monoclinic SnCN₂H₅IBr₂ (space group No. 6) was studied in PBEsol+D3, where its hole mass (harmonic mean over directions) equals 0.198 m_e. Sn_In in orthorhombic InGaPAs (space group No. 25) (25% Sn substitution) was studied in DFT (PBE), where its lattice constant a equals 4.146 Å, its lattice constant b equals 4.160 Å, its lattice constant c equals 5.917 Å, its mean distance from the doped site to its 4 nearest neighbours equals 2.649 Å and its change in volume per atom equals 2.010 %. Within DFT (PBE), P_Si (next to 4 Si) in trigonal SnSi₃ (space group No. 164) (1 out of 24) (remark: doubtful: it includes the strain energy of another functional's geometry) is found to have a substitution energy of 0.25 eV. Within PBE+D3(BJ), a 2D sheet of rhombohedral InSbTe₃ (space group No. 160) (layer count 2) (remark: doubtful) is found to have a work function of 4.48 eV. Within vdW-DF-C09, the (110) surface of LuAuSn (space group F-43m) (9.4 Å film) is found to have a density of states within about 0.2 eV of the Fermi level of 0.443 states/eV per atom. Within PW91, high-temperature tetragonal NbPO₅ is found to have a computed band gap of 3.08 eV. a (11-20)-oriented hexagonal YSi₂ surface (10.2 Å thick film) was studied in DFT (PBEsol), where its density of states within about 0.2 eV of the Fermi level equals 0.376 states/eV per atom. Within DFT (PBEsol), a neutral W interstitial in HfWO5 (space group Pm) (28-atom cell) is found to have a largest shift of a host atom of 0.730 Å.